Calculated properties

QSGW gives the titanium ruthenium oxide TiRuO3 (#148) a calculated band gap of 1.75 eV.
r2SCAN+rVV10 gives Na7BiS2 (I41md) a volume of 24.7 Å³ per atom.
r2SCAN+rVV10 gives HfS2 (hafnium disulfide) (#62) an energy of formation of -1.79 eV per atom.
r2SCAN gives ordered In0.5Ga0.5F2 (#14) an energy of formation of -2.56 eV per atom.
HSE06 gives titanite-type CaSi2O5 (C2/c) a calculated band gap of 6.95 eV.
r2SCAN gives Hf2GeC (P63/mmc) a volume of 15.8 Å³ per atom.
the study of a defect (r2SCAN, against HSE06's band edges) gives O vacancy in CaTbScO4 (Pnma) a mid-gap formation energy of an O vacancy at the oxygen-poor limit of -2.00 eV.
r2SCAN gives the (0001) face of Ru-Ir-Zn compound RuIr2Zn9 (#194) a work function of 4.75 eV.
r2SCANh gives Bi3 Ga1 Nb1 O36 Ta11 (#1) a calculated band gap of 3.19 eV.
r2SCAN predicts that Al2 Cu1 Ga2 Ge8 Li3 N16 (#6) has an energy of formation of -0.54 eV per atom.
HSE06 predicts that PbMgO3 (R-3) has a calculated least direct gap of 2.62 eV.
r2SCAN+rVV10 predicts that the (110) surface of Na3In2AlTe6 (I-42d) (remark: perhaps lowered by a distortion) has a surface energy of 0.38 J/m².